Relaxed structures from a DFT study of Cu on In's site at the In core of the 90° Shockley partial in InP (F-43m)

They can include metastable forms and reference structures, such as a clean host or a free molecule. Learned potentials proposed many of the starting structures, and made any amorphous part.

The defect in the dipole's cell (CuIn287P288, charge +3, net moment 1 μB), relaxed in r2SCAN:
576
Lattice="20.4103 -20.5032 0.021 22.9027 20.5032 -0.0398 0 0 16.707" pbc="T T T"
P 11.415 -10.694 0.02
P 28.3 -7.245 0.003
In 8.98 -6.37 0.011
In 23.541 -6.404 -0.002
In 30.7 -6.408 0.024
P 37.709 -3.916 -0.003
P 8.927 -3.793 0.011
P 30.781 -3.846 0.009
In 4.002 -2.984 0.003
In 14.888 0.672 -0.002
P 36.896 2.931 -0.012
P 7.997 2.993 -0.009
In 17.337 3.905 -0.002
P 31.876 6.345 0.035
P 17.411 6.44 0.006
P 24.583 6.418 -0.01
In 34.305 7.224 -0.01
In 12.653 7.315 -0.006
In 19.818 7.283 -0.004
In 27.01 7.263 -0.004
P 12.654 9.841 -0.002
P 19.837 9.832 0.002
P 27.054 9.827 -0.01
In 15.052 10.662 0.036
In 22.237 10.696 -0.011
In 29.476 10.68 0.003
P 22.197 13.255 -0.018
P 29.466 13.253 -0.017
In 17.405 14.043 -0.005
In 24.603 14.107 -0.024
In 31.859 3.767 0.108
P 15.015 13.203 0.09
In 33.189 -3.075 0.288
P 33.942 -0.607 0.9
P 36.018 -0.622 1.737
In 12.663 -6.367 2.043
P 12.73 -3.781 1.971
P 30.026 -0.49 2.003
P 22.882 -0.431 2.044
In 25.34 0.445 1.985
In 40.91 0.447 2.018
In 11.555 0.647 1.961
In 6.774 3.911 2.037
In 9.051 7.332 2.045
In 23.253 17.514 2.04
P 22.929 20.067 2.005
P 17.66 -17.51 2.079
In 20.072 -16.655 2.08
P 19.93 -14.1 2.087
P 27.093 -14.054 2.069
In 15.034 -13.284 2.094
In 22.334 -13.247 2.083
P 15.035 -10.7 2.089
P 22.29 -10.69 2.086
P 29.446 -10.641 2.085
In 31.855 -9.858 2.096
In 10.207 -9.803 2.111
In 17.461 -9.838 2.092
In 24.687 -9.826 2.083
P 17.507 -7.263 2.093
P 24.716 -7.269 2.084
P 31.846 -7.329 2.095
P 10.225 -7.213 2.099
In 19.936 -6.417 2.088
In 27.111 -6.409 2.085
P 27.212 -3.852 2.075
P 5.263 -3.815 2.1
P 20.072 -3.849 2.086
In 36.523 -3.133 2.1
In 15.218 -3.003 2.053
In 22.504 -2.978 2.075
In 29.611 -3.03 2.091
In 7.682 -2.921 2.115
P 15.708 -0.448 2.083
In 4.906 0.436 2.086
In 18.17 0.439 2.071
P 4.431 2.968 2.064
P 18.459 2.983 2.079
P 25.676 2.989 2.058
P 11.373 3.144 2.079
In 35.553 3.704 2.075
In 28.142 3.817 2.068
In 20.875 3.858 2.073
In 13.77 3.959 2.129
P 35.511 6.301 2.065
P 20.987 6.41 2.083
P 28.226 6.383 2.077
P 13.828 6.483 2.091
In 30.666 7.218 2.127
In 16.237 7.283 2.1
In 23.396 7.282 2.08
P 16.245 9.822 2.117
P 23.435 9.84 2.079
P 30.697 9.801 2.091
In 18.641 10.675 2.092
In 25.849 10.696 2.077
P 18.597 13.225 2.091
P 25.827 13.261 2.067
In 20.986 14.094 2.072
In 28.244 14.121 2.07
P 20.864 16.65 2.051
In 34.23 -6.517 2.225
P 7.406 -0.358 2.152
P 33.031 2.879 2.247
P 34.17 -3.983 2.412
In 32.339 0.414 2.642
P 12.351 -0.51 4.034
P 39.614 -0.431 4.04
In 28.796 0.427 4.037
In 37.12 0.426 3.984
In 11.595 -3.001 4.125
P 3.634 -0.441 4.13
P 26.396 -0.434 4.13
In 1.205 0.43 4.128
P 36.872 2.967 4.142
In 39.316 3.832 4.123
In 24.475 3.853 4.149
P 10.245 6.551 4.142
P 24.465 16.652 4.134
In 19.659 17.531 4.127
P 21.258 -17.527 4.173
In 23.65 -16.663 4.174
P 16.288 -14.11 4.177
P 23.519 -14.112 4.176
In 18.709 -13.254 4.175
In 25.902 -13.242 4.175
P 11.419 -10.706 4.19
P 18.678 -10.69 4.177
P 25.856 -10.694 4.176
In 13.834 -9.806 4.176
In 21.093 -9.838 4.176
In 28.241 -9.842 4.175
P 21.13 -7.274 4.175
P 28.243 -7.307 4.176
P 13.859 -7.217 4.163
In 30.656 -6.571 4.188
In 16.301 -6.387 4.179
In 23.538 -6.41 4.173
In 9.021 -6.295 4.189
P 30.634 -4.053 4.164
P 37.72 -3.891 4.199
P 16.407 -3.804 4.182
P 23.664 -3.849 4.167
P 9.049 -3.681 4.19
In 3.965 -2.994 4.172
In 18.879 -2.989 4.172
In 26.072 -2.983 4.161
P 19.254 -0.439 4.195
In 21.718 0.436 4.154
In 14.694 0.476 4.232
P 29.335 2.943 4.18
P 14.93 3.01 4.165
P 22.043 2.982 4.159
P 7.871 3.107 4.157
In 17.329 3.87 4.175
In 10.211 4.036 4.187
P 31.871 6.337 4.239
P 17.405 6.414 4.184
P 24.595 6.413 4.161
In 34.307 7.209 4.16
In 12.648 7.335 4.174
In 19.807 7.269 4.172
In 27.02 7.268 4.162
P 19.831 9.818 4.176
P 27.07 9.837 4.161
P 12.644 9.862 4.176
In 15.056 10.641 4.212
In 22.229 10.686 4.167
In 29.494 10.704 4.171
P 22.187 13.242 4.159
P 29.503 13.288 4.155
In 17.406 14.058 4.185
In 24.59 14.095 4.151
In 31.841 3.759 4.33
P 15.035 13.175 4.264
In 8.384 0.599 4.358
In 32.922 -3.111 4.489
P 32.237 -0.625 5.126
In 10.841 0.647 5.703
P 30.154 -0.624 5.945
P 36.143 -0.496 6.128
In 40.863 0.432 6.137
In 29.574 -3.118 6.239
In 25.288 0.457 6.244
P 11.426 3.083 6.191
In 28.102 3.844 6.241
In 13.793 3.936 6.231
P 35.563 6.39 6.249
P 13.833 6.467 6.245
In 9.047 7.335 6.241
In 25.841 10.672 6.249
P 25.804 13.233 6.239
In 20.984 14.101 6.244
In 28.217 14.081 6.236
P 20.853 16.659 6.22
In 23.242 17.522 6.217
P 22.909 20.076 6.175
P 17.63 -17.521 6.258
In 20.048 -16.667 6.263
P 19.917 -14.11 6.268
P 27.087 -14.057 6.282
In 22.323 -13.257 6.269
In 15.079 -13.238 6.269
P 15.052 -10.667 6.266
P 22.282 -10.699 6.267
P 29.445 -10.636 6.269
In 10.21 -9.811 6.277
In 17.476 -9.821 6.265
In 24.679 -9.837 6.268
In 31.852 -9.843 6.289
P 17.514 -7.251 6.262
P 24.704 -7.281 6.264
P 31.847 -7.31 6.298
P 10.227 -7.22 6.272
In 12.663 -6.361 6.275
In 19.942 -6.411 6.263
In 27.101 -6.438 6.269
P 5.21 -3.864 6.255
P 27.178 -3.886 6.26
P 12.729 -3.768 6.294
P 20.072 -3.846 6.261
In 7.614 -2.968 6.252
In 15.217 -2.963 6.301
In 22.503 -2.98 6.257
In 36.519 -3.042 6.272
P 7.054 -0.46 6.28
P 22.853 -0.431 6.263
In 4.672 0.424 6.282
In 18.094 0.438 6.307
P 4.393 2.974 6.258
P 18.461 2.976 6.263
P 25.65 2.997 6.252
In 20.877 3.848 6.253
In 35.651 3.83 6.273
In 6.743 3.903 6.265
P 20.985 6.403 6.258
P 28.214 6.402 6.259
In 30.651 7.242 6.304
In 16.235 7.282 6.273
In 23.395 7.267 6.25
P 16.245 9.82 6.299
P 23.428 9.825 6.253
P 30.692 9.816 6.266
In 18.642 10.666 6.265
P 18.603 13.213 6.264
In 34.241 -6.508 6.366
P 15.621 -0.408 6.411
P 33.223 2.937 6.426
P 34.197 -3.968 6.481
In 33.854 0.463 6.811
P 10.684 -0.447 8.052
In 29.098 0.436 8.186
In 37.387 0.399 8.164
P 8.868 -3.842 8.345
P 23.677 -3.841 8.344
In 3.97 -2.999 8.348
In 11.284 -2.962 8.29
In 26.085 -2.958 8.341
P 26.596 -0.427 8.251
P 39.787 -0.448 8.275
In 1.153 0.424 8.348
In 8.241 0.41 8.338
P 36.896 2.929 8.342
P 7.957 2.97 8.308
P 29.371 2.973 8.307
P 14.936 3.128 8.343
In 39.314 3.841 8.322
In 17.351 3.902 8.348
In 24.459 3.859 8.342
In 10.272 3.965 8.265
P 24.578 6.412 8.347
P 10.252 6.492 8.309
In 34.306 7.222 8.341
In 12.649 7.306 8.328
In 19.82 7.283 8.347
P 12.649 9.834 8.341
P 27.045 9.814 8.344
In 22.234 10.691 8.341
P 22.186 13.248 8.334
P 29.442 13.226 8.331
In 17.404 14.042 8.348
In 24.59 14.095 8.326
P 24.466 16.653 8.307
In 19.659 17.499 8.318
P 21.251 -17.527 8.359
In 23.642 -16.66 8.371
P 16.291 -14.103 8.361
P 23.525 -14.105 8.363
In 18.71 -13.249 8.359
In 25.906 -13.214 8.369
P 11.416 -10.696 8.371
P 18.677 -10.685 8.355
P 25.88 -10.664 8.36
In 13.836 -9.818 8.362
In 21.091 -9.834 8.355
In 28.271 -9.796 8.36
P 21.133 -7.27 8.351
P 13.876 -7.236 8.358
P 28.3 -7.246 8.358
In 8.953 -6.409 8.358
In 16.315 -6.407 8.361
In 23.542 -6.405 8.352
In 30.701 -6.41 8.375
P 37.708 -3.916 8.351
P 16.438 -3.837 8.37
P 30.782 -3.848 8.36
In 18.892 -2.998 8.359
P 3.594 -0.452 8.407
P 19.231 -0.448 8.394
In 21.674 0.436 8.353
P 22.028 2.979 8.351
P 31.876 6.344 8.388
P 17.418 6.44 8.359
In 27.005 7.253 8.351
P 19.835 9.831 8.355
In 15.048 10.659 8.386
In 29.467 10.659 8.357
P 15.013 13.201 8.441
In 14.535 0.633 8.497
In 31.86 3.765 8.46
In 33.191 -3.075 8.64
P 33.945 -0.607 9.251
In 11.805 0.682 10.007
P 36.021 -0.623 10.09
In 25.351 0.444 10.34
P 17.654 -17.513 10.442
P 19.926 -14.101 10.447
P 27.11 -14.098 10.44
In 15.032 -13.287 10.45
In 22.329 -13.246 10.449
P 15.035 -10.705 10.449
P 22.29 -10.689 10.443
P 29.45 -10.662 10.439
In 31.854 -9.864 10.442
In 17.462 -9.846 10.445
In 24.686 -9.824 10.446
P 17.513 -7.274 10.447
P 24.717 -7.269 10.439
P 31.845 -7.334 10.446
P 10.222 -7.22 10.445
In 19.94 -6.425 10.442
In 27.113 -6.41 10.441
In 12.643 -6.313 10.416
P 20.08 -3.86 10.443
P 27.215 -3.854 10.427
P 5.223 -3.845 10.443
P 12.68 -3.705 10.363
In 15.189 -2.966 10.428
In 22.507 -2.983 10.431
In 29.615 -3.032 10.444
P 30.03 -0.492 10.353
P 22.899 -0.438 10.403
In 40.897 0.444 10.394
P 4.45 2.967 10.428
P 18.434 2.971 10.447
P 25.677 2.988 10.416
P 11.427 3.156 10.369
In 35.552 3.703 10.429
In 20.854 3.847 10.437
In 28.143 3.815 10.423
In 6.821 3.856 10.401
In 13.79 4.031 10.415
P 35.509 6.3 10.419
P 20.976 6.401 10.438
P 28.226 6.38 10.433
P 13.837 6.541 10.437
In 9.065 7.306 10.403
In 16.251 7.303 10.446
In 23.385 7.272 10.435
P 23.425 9.83 10.432
P 30.696 9.796 10.445
In 18.646 10.682 10.445
In 25.838 10.682 10.43
P 18.597 13.23 10.446
P 25.808 13.244 10.418
In 20.986 14.094 10.427
In 28.224 14.093 10.42
P 20.861 16.649 10.408
In 23.25 17.511 10.4
P 22.91 20.062 10.409
In 20.064 -16.655 10.45
In 10.209 -9.809 10.461
In 36.523 -3.134 10.454
In 7.644 -2.994 10.462
P 7.322 -0.434 10.54
In 4.833 0.426 10.472
In 18.051 0.435 10.48
In 30.666 7.215 10.481
P 16.251 9.837 10.469
In 34.229 -6.519 10.577
P 15.564 -0.415 10.58
P 33.03 2.878 10.6
P 34.17 -3.985 10.765
In 32.343 0.413 10.993
In 37.111 0.425 12.342
P 39.602 -0.434 12.408
P 11.534 -0.26 12.431
In 28.806 0.427 12.388
P 21.279 -17.525 12.532
In 23.674 -16.665 12.537
P 16.285 -14.114 12.532
P 23.529 -14.114 12.534
In 18.704 -13.257 12.532
In 25.917 -13.256 12.532
P 11.416 -10.704 12.545
P 18.678 -10.695 12.531
P 25.863 -10.706 12.53
In 28.248 -9.851 12.528
In 13.827 -9.797 12.526
In 21.091 -9.841 12.53
P 21.135 -7.28 12.528
P 28.245 -7.315 12.529
P 13.853 -7.206 12.51
In 30.658 -6.576 12.542
In 16.302 -6.399 12.526
In 23.54 -6.41 12.526
In 9.005 -6.341 12.537
P 30.635 -4.056 12.518
P 23.672 -3.852 12.519
P 16.404 -3.826 12.524
P 9.003 -3.748 12.527
In 3.975 -3.006 12.534
In 18.874 -3.007 12.523
In 26.078 -2.983 12.514
In 11.467 -2.854 12.477
P 3.663 -0.451 12.55
P 19.27 -0.459 12.524
P 26.41 -0.436 12.48
In 1.223 0.432 12.515
In 21.728 0.433 12.502
P 29.339 2.943 12.534
P 8.025 3.034 12.498
P 14.841 3.038 12.507
P 22.035 2.979 12.517
P 36.867 2.966 12.498
In 39.31 3.829 12.481
In 17.271 3.851 12.524
In 24.469 3.85 12.505
In 10.36 3.993 12.543
P 17.387 6.402 12.535
P 24.588 6.409 12.516
P 10.271 6.517 12.493
In 34.306 7.21 12.514
In 19.793 7.259 12.525
In 27.015 7.262 12.517
In 12.653 7.357 12.527
P 19.827 9.812 12.529
P 27.061 9.829 12.515
P 12.645 9.88 12.53
In 22.226 10.681 12.522
In 29.484 10.69 12.525
P 22.187 13.239 12.514
P 29.485 13.269 12.506
In 17.407 14.06 12.54
In 24.591 14.091 12.508
P 24.471 16.65 12.491
In 19.659 17.531 12.485
P 37.72 -3.89 12.555
In 8.577 0.544 12.56
In 14.245 0.549 12.601
P 31.871 6.337 12.594
In 15.06 10.648 12.566
P 15.035 13.18 12.619
In 31.843 3.759 12.684
In 32.922 -3.113 12.843
P 32.238 -0.627 13.479
P 30.156 -0.626 14.299
Cu 11.418 0.771 14.436
P 36.135 -0.498 14.484
In 40.865 0.434 14.496
P 22.912 20.073 14.54
P 17.635 -17.52 14.61
In 20.055 -16.667 14.615
P 19.918 -14.11 14.621
P 27.122 -14.094 14.617
In 22.323 -13.256 14.62
In 15.075 -13.24 14.62
P 15.052 -10.67 14.609
P 22.282 -10.698 14.62
P 29.453 -10.648 14.62
In 10.211 -9.808 14.635
In 17.476 -9.829 14.616
In 24.679 -9.834 14.614
In 31.855 -9.842 14.649
P 17.519 -7.262 14.607
P 24.705 -7.28 14.616
P 10.225 -7.218 14.628
In 19.946 -6.42 14.613
In 27.103 -6.439 14.619
In 12.648 -6.324 14.605
P 20.082 -3.857 14.605
P 27.18 -3.888 14.614
P 5.247 -3.839 14.617
P 12.683 -3.725 14.594
In 29.576 -3.119 14.592
In 7.671 -2.987 14.609
In 15.181 -3.006 14.625
In 22.51 -2.985 14.606
In 36.517 -3.043 14.627
P 7.38 -0.423 14.606
P 15.555 -0.435 14.576
P 22.877 -0.438 14.6
In 4.886 0.431 14.604
In 18.078 0.434 14.579
In 25.305 0.457 14.592
P 4.471 2.969 14.595
P 11.428 3 14.586
P 18.426 2.974 14.609
P 25.655 2.998 14.602
In 20.856 3.846 14.602
In 28.106 3.846 14.594
In 35.647 3.831 14.629
In 6.84 3.858 14.606
In 13.718 3.988 14.568
P 20.977 6.401 14.611
P 28.215 6.404 14.613
P 35.559 6.39 14.604
P 13.832 6.506 14.609
In 9.075 7.321 14.589
In 16.239 7.292 14.623
In 23.39 7.269 14.604
P 23.43 9.828 14.608
P 30.692 9.819 14.621
In 18.646 10.67 14.618
In 25.845 10.681 14.604
P 18.607 13.216 14.618
P 25.819 13.246 14.595
In 20.989 14.103 14.599
In 28.236 14.098 14.595
P 20.862 16.661 14.576
In 23.253 17.522 14.576
P 31.846 -7.309 14.655
In 34.241 -6.508 14.722
In 30.652 7.244 14.659
P 16.249 9.828 14.654
P 34.195 -3.968 14.837
P 33.22 2.936 14.781
In 33.849 0.463 15.168
P 11.094 -0.317 16.416
In 29.098 0.436 16.541
In 37.382 0.401 16.516
P 26.597 -0.427 16.608
P 39.779 -0.45 16.625
In 10.314 3.984 16.615
P 21.276 -17.526 16.696
In 23.671 -16.666 16.698
P 16.29 -14.101 16.712
P 23.535 -14.109 16.702
In 18.71 -13.247 16.711
In 25.913 -13.213 16.686
P 18.676 -10.683 16.709
P 25.882 -10.662 16.699
In 13.837 -9.822 16.702
In 21.091 -9.832 16.708
In 28.272 -9.794 16.704
P 21.131 -7.269 16.707
P 13.877 -7.242 16.673
In 16.317 -6.417 16.698
P 16.444 -3.845 16.685
P 23.676 -3.841 16.698
In 18.899 -3.003 16.692
In 26.085 -2.957 16.694
In 11.347 -2.881 16.656
P 19.252 -0.452 16.665
P 3.701 -0.428 16.698
In 1.227 0.429 16.669
In 21.692 0.437 16.671
In 8.533 0.472 16.699
P 22.031 2.982 16.689
P 29.372 2.974 16.66
P 14.886 3.159 16.692
In 39.314 3.843 16.673
In 24.462 3.864 16.688
P 10.262 6.507 16.681
P 24.493 16.667 16.663
In 19.659 17.499 16.67
